First-principles data

HSE06 gives hexagonal Sn3Ge3P5N3 (P-6) a calculated energy gap of 0.00 eV. SevenNet-0+D3(BJ) (machine-learned potential) gives a neutral Se-on-Ga antisite (site 2 of 2) in In2Ga2S3Se (P3m1) (32-atom cell, from the pure elements) a defect formation enthalpy ΔHf of 2.00 eV.